compound, space group, theory, incompressibility [GPa]
Ac4PoTe5, "P21/c, No. 14", r²SCAN+rVV10, 47
LiCd2InS4 (lithium cadmium indium sulfide), "P2/m, No. 10", DFT-r2SCAN, 33
TlYO2 (thallium yttrium oxide), "R-3m, No. 166", r²SCAN+rVV10, 99
Ba5Nb16O25 (barium niobium oxide), "I4/mmm, No. 139", DFT-r2SCAN, 185
Zn2GaO2N, "Cmc21, No. 36", DFT-r2SCAN, 164
CsLiGa2Te2Se2, "P21/m, No. 11", r²SCAN+rVV10, 26
Lu2BiInS6 (lutetium bismuth indium sulfide), "C2/m, No. 12", r²SCAN+rVV10, 32
KNaSr3Ir8Si8, "I4mm, No. 107", r²SCAN+rVV10, 74
GeWO4, P213, DFT-r2SCAN, 13
MgPdTeO6, "Pnc2, No. 30", DFT-r2SCAN, 179
Nd3Ge2Si4N11, "P4bm, No. 100", DFT-r2SCAN, 144
CaMgBiI (calcium magnesium bismuth iodide), "R-3m, No. 166", r²SCAN+rVV10, 23